Calculations on K4BeSb2 in No. 166 with r2SCAN+rVV10 yield a net magnetization of 0.00 Bohr magnetons per atom.